Simulation summary

1. clean InN(0001)-2×2 with In adatoms, reaction SiH2Cl2(g) → SiH2Cl* + Cl* (dissociative adsorption; SiH2Cl goes to the In adatom and Cl to the In rest atom) at an adatom and the nearest rest atom (bare In and bare In), 1.30 nm² cell: RPBE//r²SCAN+rVV10 (remark: not checked against measurements; its electronic state is in doubt) adsorption energy prior to reaction, negative for binding 0.25 eV
2. aluminum diffusion along the CSL heterointerface of Cu(111) and Ru(0001), heterointerface cell of 13:12 surface cells at 16.1°, Ru lattice strained to fit by -2.7% and -2.7%: r2SCAN (remark: this method missed its lab check; an idealized interface) sum of migration energy along [-101] and any defect formation energy 1.61 eV, sum of migration energy along [1-21] and any defect formation energy 1.61 eV, change in diffusion activation energy from bulk to boundary (direction of lowest activation energy) -0.27 eV, activation energy in the easiest direction minus the bulk value, plus the segregation energy -0.64 eV